First-principles data

La8MgGa7O24 (space group P-1)
functional: DFT-HSE06
ρ_calc: 7.02 g/cc
energy relative to competing phases: 62 meV atom⁻¹

ScTaO4 (space group Pbcn)
functional: DFT-r2SCAN
ρ_calc: 6.98 g/cc
energy relative to competing phases: 84 meV atom⁻¹
crystal binding energy relative to isolated atoms: 7.29 eV per atom

BaCuTe2 (space group P4/nmm)
functional: DFT-r2SCAN
ρ_calc: 6.09 g/cc
energy relative to competing phases: 27 meV atom⁻¹
crystal binding energy relative to isolated atoms: 3.70 eV per atom
Fermi-level density of states: 0.19 per eV per atom

CoSn2 (space group C2/m)
functional: DFT-r2SCAN
ρ_calc: 7.62 g/cc
energy relative to competing phases: 83 meV atom⁻¹
crystal binding energy relative to isolated atoms: 3.67 eV per atom
Fermi-level density of states: 0.21 per eV per atom

Cd31Be8IrTe40 (space group P1)
functional: r2SCAN+rVV10
ρ_calc: 5.84 g/cc
energy relative to competing phases: 46 meV atom⁻¹
crystal binding energy relative to isolated atoms: 2.71 eV per atom
Fermi-level density of states: 0.00 per eV per atom

Zr6CoSb2 (space group P-62m)
functional: DFT-r2SCAN
ρ_calc: 7.38 g/cc
energy relative to competing phases: -34 meV atom⁻¹
crystal binding energy relative to isolated atoms: 5.49 eV per atom
Fermi-level density of states: 0.66 per eV per atom

NaAlTe2 (space group Ibam)
functional: DFT-r2SCAN
ρ_calc: 4.26 g/cc
crystal binding energy relative to isolated atoms: 3.13 eV per atom

Zr4FeZn3 (space group Im-3m)
functional: DFT-r2SCAN
ρ_calc: 7.11 g/cc
energy relative to competing phases: 55 meV atom⁻¹
crystal binding energy relative to isolated atoms: 4.20 eV per atom
Fermi-level density of states: 0.62 per eV per atom

Hg3TeS2 (space group Cc)
functional: r2SCAN+rVV10
ρ_calc: 7.75 g/cc
energy relative to competing phases: 43 meV atom⁻¹
crystal binding energy relative to isolated atoms: 1.99 eV per atom
Fermi-level density of states: 0.00 per eV per atom

Sr2GaN (space group Pnma)
functional: DFT-HSE06
ρ_calc: 4.38 g/cc
energy relative to competing phases: 50 meV atom⁻¹

ZrGa2Al2C4 (space group P-3m1), spin polarization neglected
functional: DFT-r2SCAN
ρ_calc: 5.05 g/cc
crystal binding energy relative to isolated atoms: 5.57 eV per atom
Fermi-level density of states: 0.098 per eV per atom

SbAs3Se6 (space group P2_1)
functional: r2SCAN+rVV10
ρ_calc: 5.07 g/cc
energy relative to competing phases: 8 meV atom⁻¹
crystal binding energy relative to isolated atoms: 2.99 eV per atom